- CdSnS2 (space group C2, #5): PBEsol wavenumber of the lowest-lying optical phonon at the Brillouin zone centre (negative if imaginary) 52.98 cm-1
- AlGa2InSb4 (space group C2/m, #12): HSE06 wavenumber of the lowest-lying optical phonon at the Brillouin zone centre (negative if imaginary) 31.18 cm-1
- PtV7 (space group I4/mmm, #139): PBEsol wavenumber of the lowest-lying optical phonon at the Brillouin zone centre (negative if imaginary) 143.0 cm-1
- Al2ZnSeTe3 (space group P1, #1): PBEsol wavenumber of the lowest-lying optical phonon at the Brillouin zone centre (negative if imaginary) 62.13 cm-1
- InNb4C2Se (space group P-6m2, #187): SevenNet-l3i5 (machine-learned potential) wavenumber of the lowest-lying optical phonon at the Brillouin zone centre (negative if imaginary) 53.40 cm-1
- CaSbNO2 (space group Ima2, #46): MACE-MPA-0+D3(BJ) (machine-learned potential) wavenumber of the lowest-lying optical phonon at the Brillouin zone centre (negative if imaginary) -162.9 cm-1
- GeBiTe2Se (space group C2, #5), +0.5% biaxial strain in the (001) plane: PET-OMat-S+D3(BJ) (machine-learned potential) wavenumber of the lowest-lying optical phonon at the Brillouin zone centre (negative if imaginary) 19.92 cm-1
- Fe4Cs2Se3S (space group Amm2, #38): PBEsol wavenumber of the lowest-lying optical phonon at the Brillouin zone centre (negative if imaginary) 64.91 cm-1
- BaMgOPo (space group P63mc), +1% biaxial strain in the (0001) plane: HSE06 wavenumber of the lowest-lying optical phonon at the Brillouin zone centre (negative if imaginary) 35.86 cm-1
- Mg2SSe (space group R-3m), +1% biaxial strain in the (0001) plane: PET-OMAD-S+D3(BJ) (machine-learned potential) wavenumber of the lowest-lying optical phonon at the Brillouin zone centre (negative if imaginary) 139.6 cm-1, mean κ_lat (T = 300 K) 6.928 W/mK, lattice thermal conductivity perpendicular to the c axis at 300 K 6.601 W/mK, lattice thermal conductivity in the c direction at 300 K 7.582 W/mK, lattice thermal conductivity (κ_xx + κ_yy + κ_zz)/3 at 300 K with one isotope per element 7.158 W/mK
- Ir3Hf (space group Pm-3m, #221), +2.25% shear strain between [001] and [110]: PBEsol wavenumber of the lowest-lying optical phonon at the Brillouin zone centre (negative if imaginary) 127.3 cm-1
- PdRuSi2 (space group P4/mmm, #123): SG4 wavenumber of the lowest-lying optical phonon at the Brillouin zone centre (negative if imaginary) 75.14 cm-1
- rock-salt ZrC (space group Fm-3m), -2% uniaxial strain along [111]: rev-vdW-DF2 wavenumber of the lowest-lying optical phonon at the Brillouin zone centre (negative if imaginary) 424.3 cm-1
- TlCaSbBr2Cl4 (space group C2, #5), +3% uniaxial strain along [001], other dimensions held: r2SCAN wavenumber of the lowest-lying optical phonon at the Brillouin zone centre (negative if imaginary) 27.43 cm-1, mean electronic dielectric constant ε_∞ 3.426, orientationally averaged refractive index in the long-wavelength limit 1.851
- SnAg2MgSe4 (space group I-42m, #121): PBEsol wavenumber of the lowest-lying optical phonon at the Brillouin zone centre (negative if imaginary) 30.18 cm-1, mean κ_lat (T = 300 K) 0.695 W/mK, lattice thermal conductivity perpendicular to the c axis at 300 K 0.768 W/mK, lattice thermal conductivity in the c direction at 300 K 0.549 W/mK, lattice thermal conductivity (κ_xx + κ_yy + κ_zz)/3 at 300 K with one isotope per element 0.698 W/mK
- FeW3 (space group Fm-3m, #225): HSE06 (remark: not the ground state) wavenumber of the lowest-lying optical phonon at the Brillouin zone centre (negative if imaginary) 145.0 cm-1